Simulation summary

gaseous Ge(OH)2, name: dihydroxogermanium by binary-encounter-Bethe (BEB) theory on Hartree-Fock orbitals with an ωB97M-V threshold (remark: this method missed its lab check) -> peak electron-impact total ionization cross section (TICS) 6.54 Å²
single Co atom adsorbed on the Cu(111) surface at 1/4 ML I coverage by transition-state theory on RPBE with r2SCAN+rVV10's prefactor (remark: not checked against measurements; the search for paths was incomplete; the added element's arrangement is assumed) -> per-path rate constant for hopping in the lowest-barrier direction at 25 °C 2.3e+10 s⁻¹, per-path rate constant for hopping in the lowest-barrier direction at 100 °C 6.2e+10 s⁻¹
interstitial O near the interface of SiO2 on the polar faces of Al0.25Ga0.75N, 2.4 Å into the Al0.25Ga0.75N from interface 2, the N face, (000-1), of Al0.25Ga0.75N against SiO2, bonded to 2 Al + 2 Ga at charge +2, bonded to 2 Al + 1 Ga at charge -2 by TASK (remark: one site in one model; a metastable level in HSE06; includes a wider rearrangement of the stack; the defect moves or rebonds away from this site; its depth differs with its charge; the same calculation in HSE06 missed its lab check) -> +2/+1 trap level above the Al0.25Ga0.75N valence band edge 1.31 eV, +1/0 trap level above the Al0.25Ga0.75N valence band edge 1.14 eV
InGaZnO4 (P2/m), Al on Zn's site next to a vacancy of Zn, with its cations ordered, net spin 1 μB at charge 0 and 0 μB at charge -1 by HSE06 + one-dimensional multiphonon theory (remark: one charge is never the lowest (negative U); the carrier changes its orbital on the way; such values missed their lab check badly, and real capture can be far faster) -> direct multiphonon electron capture cross-section at 300 K, charge state 0 8.2e-18 cm², direct multiphonon electron capture cross-section at 150 K, charge state 0 2.5e-18 cm², direct multiphonon electron capture cross-section at 450 K, charge state 0 1.6e-17 cm², electron trapping coefficient at 300 K via direct multiphonon emission, trap charge state 0 prior to capture 1.9e-10 cm³/s, apparent activation energy for thermally activated electron capture, from σ_n(T) near 300 K, capture at charge 0 0.05 eV
CdTe (F-43m) with Cl on 3.12% of the Te sites (4.5×10²⁰ cm⁻³), periodic array of neutral dopants, at the undoped r2SCAN+rVV10 lattice, no spin-orbit coupling by LAK on r2SCAN geometries (remark: the same calculation in HSE06 missed its lab check) -> calculated doping-induced band gap change between the host-like band edges -0.100 eV
Si(100)-(2×1), with one F on each dimer atom, one impact of a neutral 25 eV Ne atom, incident along the normal, on a line that passes 1.31 Å from Si 2.5 Å below the top and 0.63 Å from Si 3.9 Å below the top, slab at 0 K, depths below the host's highest atom, negative above it by r2SCAN molecular dynamics (remark: one trajectory, not a mean) -> kinetic energy of the target slab 532.7 fs into the simulation 3.75 eV
non-crystalline Ga2O3, Ga atom (neighbours O at 1.85, 1.86, 1.89 and 1.92 Å; nearest metal Ga at 2.80 Å; 3.62 Å from the defect) at interstitial H (charge +1; as a hydroxyl; nearest metals Ga at 2.3 Å, Ga at 2.3 Å, Ga at 2.5 Å, Ga at 2.5 Å and Ga at 3.1 Å) by HSE06 on r2SCAN geometries (remark: such values missed their lab check; a learned potential made the glass) -> ⁷¹Ga C_Q -23.0 MHz, asymmetry η_Q of the quadrupole coupling tensor 0.13
gaseous Pt(MeCp)Me3, name: trimethyl(methylcyclopentadienyl)platinum by G0W0@ωB97X-D3(BJ)//ωB97X-D3(BJ) (remark: not checked against measurements) -> ionization energy of occupied level 19, counted from the highest, degenerate levels grouped 21.9 eV, ionization energy of occupied level 20, counted from the highest, degenerate levels grouped 22.6 eV, ionization energy of occupied level 21, counted from the highest, degenerate levels grouped 24.1 eV, ionization energy of occupied level 22, counted from the highest, degenerate levels grouped 27.3 eV
4H-silicon carbide (P63mc), silicon-site iridium, 4H polytype, charge -1, spin 1, on the hexagonal site of Si, about Cs symmetry, nucleus: Si with 4 C at 1.85 to 1.90 Å, 3.11 Å from the atom with the most spin, mean of 2 alike by DD-PBE0 on HSE06 geometries (remark: the ground state is unsure; the isotropic part lacks core polarization) -> Fermi-contact hyperfine coupling a for silicon-29 -14.3 MHz, A_dip(²⁹Si) (A∥ = A_iso + 2A_dip) -0.67 MHz
V_N + Cl near the Al2O3/Al0.25Ga0.75N(0001) interface, at a depth of 1.5 Å in Al0.25Ga0.75N, measured from interface 1 between its Ga face (0001) and Al2O3 by r²SCAN (remark: one site in one model; a metastable level in HSE06; the same calculation in HSE06 missed its lab check) -> +2/+1 trap level above the Al0.25Ga0.75N valence band edge 2.81 eV, +1/0 trap level above the Al0.25Ga0.75N valence band edge 2.72 eV
gallium zinc oxide (amorphous, 2 Ga per 1 Zn), O atom (bonded to 2 Ga and 1 Zn; 3.42 Å from the defect) at interstitial H (charge -1; as a hydroxyl; nearest metals Ga at 2.4 Å, Ga at 2.4 Å, Ga at 2.7 Å, Zn at 2.8 Å and Ga at 3.1 Å) by r²SCAN (remark: not checked against measurements; a learned potential made the glass; metals trap two of the electrons; includes a lasting rearrangement of the glass; without the cell's charged background, about 0.2 eV higher per unit of positive charge; with the core hole its sign may differ) -> O 1s BE shift (initial state only) vs. mean O BE of the defect-free film -0.18 eV, O 1s BE shift (initial state only, same atom, defective minus pristine) -0.01 eV
O-adsorbed NiSi(010) (10.6 atoms/nm² on the bare surface, Pnma setting with b shortest), reaction O(g) → O(surface), cell area 1.13 nm² by r2SCAN+rVV10 (remark: not checked against measurements; a rebuilt layer, which a real surface needn't reach; the starting surface has a lower form) -> coverage-averaged reaction energy, 0 → this coverage -6.93 eV